Calculated properties

ScTe (scandium monotelluride) (P6₃/mmc, #194) by PET-OMat-S (machine-learned potential) (remark: without LO-TO splitting) -> maximum zone-center phonon frequency (no LO-TO splitting) 211 cm⁻¹
MgCu2In (P4/mmm) by GGA-PBEsol -> elastic stiffness coefficient c13 82.80 GPa, elastic stiffness coefficient c33 104.5 GPa, elastic stiffness coefficient c44 55.60 GPa, polarization-averaged intraband plasma energy 7.914 eV, ħω_p,ab 7.564 eV, c-axis Drude plasma frequency 8.572 eV